Simulation summary

antimony replacing a dangling-bond silicon atom back-bonded to three carbon atoms close to the interface of SiO2 with the polar surfaces of 4H-SiC, 0.8 Å into the 4H-SiC from interface 1, the Si face, (0001), of 4H-SiC against SiO2 | HISS (remark: one site in one model; one charge is only metastable; the same calculation in HSE06 missed its lab check) | thermodynamic transition level ε(+2/+1) relative to the 4H-SiC valence band maximum: -0.29 eV